Task: estimate the TASK result for a regular Si-Si bond with added N near the interface of SiO2 on Si0.75Ge0.25(001) strained to Si (1.6 Å into the Si0.75Ge0.25 from interface 1) (remark: one site in one model; a metastable level in HSE06; the defect moves or rebonds away from this site; its rebonding leaves an atom further out short of a bond; the same calculation in HSE06 missed its lab check).
Answer: ε(+1/0) − E$_{VBM}$, Si$_{0.75}$Ge$_{0.25}$ 0.57 eV

Task: estimate the DFT (r2SCAN) result for interstitial H near the interface of HfO2/SiO2 on Si0.75Ge0.25(001) strained to Si (0.3 Å into the amorphous SiO2 from interface 4, the lower (001) face of Si0.75Ge0.25 against SiO2, bonded to 1 O at charge +1, bonded to 1 Si at charge -1) (remark: one site in one model; a metastable level in HSE06; its rebonding leaves an atom further out short of a bond; its depth differs with its charge; the same calculation in HSE06 missed its lab check).
Answer: ε(+1/0) − E$_{VBM}$, Si$_{0.75}$Ge$_{0.25}$ 0.57 eV

Q: What does hybrid DFT (HSE06) give for N on Si's site near the interface of pseudomorphic Si0.75Ge0.25 on Si(001) (d$_{int}$ = 0.3 Å in Si$_{0.75}$Ge$_{0.25}$ (interface #1), 1NN shell: 1 Ge, 3 Si) (remark: one site in one model; this method missed its lab check)?
A: The ε(+1/0) − E$_{VBM}$, Si$_{0.75}$Ge$_{0.25}$ is 0.04 eV, the (+1/0) charge transition level below the CBM of Si$_{0.75}$Ge$_{0.25}$ is 0.87 eV, the thermodynamic transition level ε(+1/0) relative to the Si valence band maximum is 0.30 eV, the (+1/0) charge transition level below the CBM of Si is 0.83 eV, the ε(0/-1) − E$_{VBM}$, Si$_{0.75}$Ge$_{0.25}$ is 0.58 eV and the (0/-1) charge transition level below the CBM of Si$_{0.75}$Ge$_{0.25}$ is 0.34 eV.